At the r2SCAN level, the (010) surface of γ-Y2Si2O7 (10.8 Å thick film) shows a mean distance to the nearest neighbour of 1.731 Å, a distance between the film's outermost nuclei of 9.817 Å and a shortest distance between two atoms of 1.611 Å.

At the PBEsol level, the (001) surface of MoPt2-type VNi2 (3.8 Å thick film) shows a mean distance to the nearest neighbour of 2.497 Å, a distance between the film's outermost nuclei of 2.531 Å and a shortest distance between two atoms of 2.497 Å.

At the PBEsol level, the (110) surface of tetragonal MgCdSe2 [I-42d] (10.6 Å thick film) shows a mean distance to the nearest neighbour of 2.552 Å, a distance between the film's outermost nuclei of 8.928 Å and a shortest distance between two atoms of 2.504 Å.

According to LDA, the (10-10) surface of ZrN [P63/mmc] (5.5 Å film) has a mean distance to the nearest neighbour of 2.176 Å, a distance between the film's outermost nuclei of 4.030 Å and a shortest distance between two atoms of 2.158 Å.

According to PBEsol, the (100) surface of orthorhombic InAl2As2Sb [Imm2] (6.3 Å thick film) has a mean distance to the nearest neighbour of 2.515 Å, a distance between the film's outermost nuclei of 5.039 Å and a shortest distance between two atoms of 2.432 Å.

According to PBEsol, the (110) surface of cubic Co [Fm-3m] (7.4 Å thick film) has a mean distance to the nearest neighbour of 2.343 Å, a distance between the film's outermost nuclei of 5.878 Å and a shortest distance between two atoms of 2.332 Å.

According to PBEsol, the (11-20) surface of rhombohedral PdZnAl4 [R-3m] (8.3 Å thick film) has a mean distance to the nearest neighbour of 2.514 Å, a distance between the film's outermost nuclei of 6.516 Å and a shortest distance between two atoms of 2.470 Å.

According to PBE, the (11-20) surface of rhombohedral PtTe [R-3m] (5.9 Å thick film) has a mean distance to the nearest neighbour of 2.622 Å, a distance between the film's outermost nuclei of 4.869 Å and a shortest distance between two atoms of 2.601 Å.